Calculated properties

compound & symmetry & case & functional & size of cubic forces relative to harmonic forces in per cent for classical thermal motion & 4ph percentage of the scattering rate of heat-carrying modes & percentage of lattice thermal conductivity from wave-like tunnelling \\
\hline
ThAg$_{2}$P$_{2}$ (thorium silver phosphide) & P$\bar{3}$m1 & absolute temperature 300 K & r²SCAN & 20 & 33 & 3 \\
AgIn5Te8 & P-42m & at 300 K & r2SCAN+rVV10 & 21 & 18 & 5 \\